First-principles data

Q: What does PET-MAD-S 1.6 (machine-learned potential) give for cubic V<sub>3</sub>P (Pm-3n)?
A: The bulk modulus is 182 GPa.